DFT results

According to DFT-r2SCAN, hexagonal SrRh2 intermetallic (P6_3/mmc, No. 194) has a calculated density of 8.57 g/cm³, an energy relative to the most stable decomposition products of 12 meV per atom, a cohesive energy of 4.49 eV/atom and a D(E_F) of 0.72 per eV per atom. As measured, SrRh2 (Cu2Mg type (C15), Fd-3m) has a density of 8.605 g/cm³.

At the r2SCAN+rVV10 level, TcCl3 (R-3m) shows a calculated density of 3.39 g/cm³, an energy relative to the most stable decomposition products of -9 meV per atom and a cohesive energy of 3.63 eV/atom.

According to DFT-PBE, MgPd (P4/mmm) has a calculated density of 6.72 g/cm³, an energy relative to the most stable decomposition products of -132 meV per atom, a cohesive energy of 3.33 eV/atom and a D(E_F) of 0.32 per eV per atom.

According to DFT-r2SCAN, tetragonal Mn2PdPt intermetallic (I4/mmm, No. 139) has a calculated density of 11.62 g/cm³, an energy relative to the most stable decomposition products of -11 meV per atom, a cohesive energy of 4.72 eV/atom and a D(E_F) of 0.10 per eV per atom.

According to DFT-r2SCAN, rhombohedral Rh3HgPbS2 (rhodium mercury lead sulfide) (R-3m, No. 166) has a calculated density of 9.90 g/cm³, an energy relative to the most stable decomposition products of 23 meV per atom, a cohesive energy of 4.03 eV/atom and a D(E_F) of 0.53 per eV per atom.

At the r2SCAN+rVV10 level, orthorhombic MnCrO4 (manganese chromium oxide) (Cmcm, No. 63) shows a calculated density of 4.00 g/cm³, an energy relative to the most stable decomposition products of 152 meV per atom, a cohesive energy of 5.11 eV/atom and a D(E_F) of 0.04 per eV per atom.

At the DFT-r2SCAN level, orthorhombic W2RuB2 (tungsten ruthenium boride) (Immm, No. 71) shows a calculated density of 14.62 g/cm³, a cohesive energy of 7.23 eV/atom and a D(E_F) of 0.38 per eV per atom.

According to DFT-r2SCAN, orthorhombic Ca2YCuS4 (calcium yttrium copper sulfide) (Amm2, No. 38) has a calculated density of 3.50 g/cm³, an energy relative to the most stable decomposition products of 25 meV per atom and a cohesive energy of 5.02 eV/atom.

According to DFT-PBE, hexagonal VOs3 intermetallic (P6_3/mmc, No. 194) has a calculated density of 18.36 g/cm³, a cohesive energy of 7.75 eV/atom and a D(E_F) of 1.40 per eV per atom.

At the DFT-r2SCAN level, orthorhombic Co3Ga2Ge (cobalt gallium germanide) (Cmmm, No. 65) shows a calculated density of 7.68 g/cm³, a cohesive energy of 4.07 eV/atom and a D(E_F) of 0.612 per eV per atom.

According to r2SCAN+rVV10, monoclinic NaLi2AlF6 (sodium lithium aluminum fluoride) (Pc, No. 7) has a calculated density of 3.08 g/cm³, an energy relative to the most stable decomposition products of 21 meV per atom and a cohesive energy of 4.81 eV/atom.

At the r2SCAN+rVV10 level, monoclinic CrCl2 (chromium chloride) (P2_1/c, No. 14) shows a calculated density of 3.00 g/cm³, an energy relative to the most stable decomposition products of -28 meV per atom and a cohesive energy of 3.57 eV/atom. Experiment gives CrCl2 (Pnnm) a density of 2.88 g/cm³ (298 K) and a cohesive energy of 3.58 eV per atom (heats of formation).

At the DFT-r2SCAN level, Li2OsNbO6 (R3) shows a calculated density of 6.37 g/cm³, an energy relative to the most stable decomposition products of 27 meV per atom and a cohesive energy of 5.60 eV/atom.

At the DFT-r2SCAN level, Al3BC3 (P63/mmc) shows a calculated density of 2.67 g/cm³, an energy relative to the most stable decomposition products of 6 meV per atom and a cohesive energy of 5.90 eV/atom. Measurements on Al3BC3 (phase not stated) find a density of 2.58 g/cm³ (ceramic).

At the DFT-PBE level, tetragonal BaGa2Se4 (barium gallium selenide) (I422, No. 97) shows a calculated density of 4.70 g/cm³, an energy relative to the most stable decomposition products of 10 meV per atom and a cohesive energy of 3.61 eV/atom. In experiments on BaGa2Se4 (SrAl2Se4 type, Cccm), the density is 4.78 g/cm³ (directly measured density).

At the DFT-r2SCAN level, tetragonal LaAgTiO4 (lanthanum silver titanium oxide) (P4/nmm, No. 129) shows a calculated density of 6.37 g/cm³, an energy relative to the most stable decomposition products of 84 meV per atom and a cohesive energy of 6.06 eV/atom.